Simulation summary

When an O vacancy with 2 N in place of 2 O beside it near the interface of orthorhombic HfO2(100) on amorphous SiO2 (0.7 Å into the orthorhombic HfO2 from interface 1) is calculated with r2SCAN (remark: one site in one model; a metastable level in HSE06; includes a wider rearrangement of the stack; the same calculation in HSE06 missed its lab check), the E_t − E_V (+1/0, o-HfO₂) is 1.38 eV.